{"compound": "the reaction Ta(NH2)(HI)I* → Ta(NH2)I* + HI* on N-terminated ε-TaN(10-11)", "method": "rev-vdW-DF2", "remark": "this method missed its lab check; only an estimate, as no saddle converged", "activation energy (Ea) relative to the adsorbed reactant state [eV]": 0.29}
{"compound": "vacuum-separated HfO2 (010) slab containing 6 cation layers and constructed from the monoclinic structure (space group P21/c)", "system": "1 O per face in a 26 Å² surface unit cell, each replaced with 2 F", "method": "HSE06 on r²SCAN+rVV10 geometries", "remark": "this method missed its lab check; the k-mesh can miss a band edge", "IE from the bulk valence band edge (two-face mean) [eV]": 9.10}